DFT results

Within PBEsol, Ti6HfAl in #187 (+1% biaxial strain in the (0001) plane) is found to have a frequency of the lowest Γ-point optical mode (negative values denote imaginary frequencies) of 93.53 cm-1.
InGaCdO4 in #160 was studied in PET-MAD-S 1.6 (machine-learned potential), where its frequency of the lowest Γ-point optical mode (negative values denote imaginary frequencies) equals 68.81 cm-1.
Within MACE-MPA-0 (machine-learned potential), Ba2RuSnO6 in #123 is found to have a frequency of the lowest Γ-point optical mode (negative values denote imaginary frequencies) of 83.59 cm-1.
C2N2 in #61 (at 1 GPa) was studied in r2SCAN+D3(BJ), where its frequency of the lowest Γ-point optical mode (negative values denote imaginary frequencies) equals 59.79 cm-1.
ordered InP0.5As0.5 in #156 was studied in PBEsol, where its frequency of the lowest Γ-point optical mode (negative values denote imaginary frequencies) equals 35.68 cm-1.
AgTlSTe in #24 was studied in PBEsol, where its frequency of the lowest Γ-point optical mode (negative values denote imaginary frequencies) equals 21.64 cm-1.
PtGe2 in #225 (on the lattice of PtSn2) was studied in HSE06, where its frequency of the lowest Γ-point optical mode (negative values denote imaginary frequencies) equals 85.34 cm-1.
Within HISS, RhSn2 in #140 (+1% biaxial strain in the (001) plane) is found to have a frequency of the lowest Γ-point optical mode (negative values denote imaginary frequencies) of 91.24 cm-1.
Within PBEsol, Ti3Ru in #63 is found to have a frequency of the lowest Γ-point optical mode (negative values denote imaginary frequencies) of 123.8 cm-1, an electron-phonon mass enhancement parameter λ of 0.528 and an electronic MFP λe (T = 300 K) of 3.461 nm.
Cu2CdSnSe3Te in #8 (-1.5% biaxial strain in the (010) plane) was studied in BEEF-vdW, where its frequency of the lowest Γ-point optical mode (negative values denote imaginary frequencies) equals 39.87 cm-1.
NbCrN in P4/nmm (-2% uniaxial strain along [001]) was studied in HSE06, where its frequency of the lowest Γ-point optical mode (negative values denote imaginary frequencies) equals 147.1 cm-1.
Within r2SCAN, Rb4AlGa3Si2Ge2 in #44 (+1.6% uniaxial strain along [001]) is found to have a frequency of the lowest Γ-point optical mode (negative values denote imaginary frequencies) of 46.05 cm-1.
Within optB88-vdW, Sn2SSeTe2 in #156 is found to have a frequency of the lowest Γ-point optical mode (negative values denote imaginary frequencies) of 23.62 cm-1.
Within r2SCAN, In4P3As in R3m is found to have a frequency of the lowest Γ-point optical mode (negative values denote imaginary frequencies) of 40.68 cm-1, a κl,avg (300 K) of 33.27 W m⁻¹ K⁻¹, a lattice contribution to the c-axis thermal conductivity at 300 K of 33.04 W m⁻¹ K⁻¹ and a mean κ_lat of the monoisotopic crystal at T = 300 K of 33.40 W m⁻¹ K⁻¹.
Within EAM (force field), WTaCu2 in #187 is found to have a frequency of the lowest Γ-point optical mode (negative values denote imaginary frequencies) of 38.99 cm-1.
ZnCo2Ga in #225 was studied in MACE-MPA-0 (machine-learned potential), where its frequency of the lowest Γ-point optical mode (negative values denote imaginary frequencies) equals 180.8 cm-1.
Within HSE06, Pd5Cu in #123 is found to have a frequency of the lowest Γ-point optical mode (negative values denote imaginary frequencies) of 63.38 cm-1.
RbLiZnF6 in #149 (+0.75% uniaxial strain along [0001]) was studied in r2SCAN, where its frequency of the lowest Γ-point optical mode (negative values denote imaginary frequencies) equals 64.46 cm-1.
Te in #76 was studied in PET-MAD-S 1.6+D3(BJ) (machine-learned potential), where its frequency of the lowest Γ-point optical mode (negative values denote imaginary frequencies) equals 21.02 cm-1.
Within LDA, NbCoSi in #216 is found to have a frequency of the lowest Γ-point optical mode (negative values denote imaginary frequencies) of 296.9 cm-1.
Within PET-OMAD-S (machine-learned potential), Cs4TeSe in P4/mmm is found to have a frequency of the lowest Γ-point optical mode (negative values denote imaginary frequencies) of 36.86 cm-1.
MgNb2S6 in #12 was studied in MACE-MPA-0 (machine-learned potential) (remark: doubtful: it relaxed to a cell whose proportions differ from the given one's by over 8%), where its frequency of the lowest Γ-point optical mode (negative values denote imaginary frequencies) equals 43.87 cm-1.
Within r2SCAN+rVV10, TiPtSSe3 in #156 is found to have a frequency of the lowest Γ-point optical mode (negative values denote imaginary frequencies) of 29.44 cm-1.
Within PBEsol, Zn5S3SeTe in #160 (+3% biaxial strain in the (10-10) plane) is found to have a frequency of the lowest Γ-point optical mode (negative values denote imaginary frequencies) of 35.66 cm-1.
Zr3N2 in #166 (-1.2% uniaxial strain along [1-100]) was studied in PET-MAD-S 1.6 (machine-learned potential), where its frequency of the lowest Γ-point optical mode (negative values denote imaginary frequencies) equals 102.1 cm-1.
Within PET-OMat-S (machine-learned potential), RuNi2Cu in #187 is found to have a frequency of the lowest Γ-point optical mode (negative values denote imaginary frequencies) of 93.65 cm-1.
RhMn in #166 was studied in r2SCAN (remark: not the ground state; doubtful), where its frequency of the lowest Γ-point optical mode (negative values denote imaginary frequencies) equals 97.14 cm-1.
ScPt2Zn3 in #191 (+1% biaxial strain in the (0001) plane, other dimensions held) was studied in r2SCAN, where its frequency of the lowest Γ-point optical mode (negative values denote imaginary frequencies) equals 50.68 cm-1.
NiWS4 in #13 was studied in PBEsol, where its frequency of the lowest Γ-point optical mode (negative values denote imaginary frequencies) equals 27.84 cm-1.
Within PET-OMAD-S (machine-learned potential), KNa2P in #59 (+1.5% biaxial strain in the (001) plane) is found to have a frequency of the lowest Γ-point optical mode (negative values denote imaginary frequencies) of 54.10 cm-1.
Within HSE12, Mg2CaBN3 in #194 (-1.5% biaxial strain in the (0001) plane) is found to have a frequency of the lowest Γ-point optical mode (negative values denote imaginary frequencies) of 49.84 cm-1.
AuInSn in #166 was studied in r2SCAN, where its frequency of the lowest Γ-point optical mode (negative values denote imaginary frequencies) equals 33.10 cm-1.